{"compound": "monoclinic hafnium dioxide", "system": "Si_{Hf}–Si_{Hf} center", "method": "HSE", "remark": "some electrons of Si_Hf–Si_Hf(-4) may be the host's own; Si_Hf–Si_Hf(-4) may not be converged", "μ_spin(q = -4) [μ_B]": 0}
{"compound": "β-gallia", "system": "Zn_{Ga}–Al_{Ga} center", "method": "HSE", "μ_spin(q = +1) [μ_B]": 2, "μ_spin(q = 0) [μ_B]": 1, "μ_spin(q = -1) [μ_B]": 0}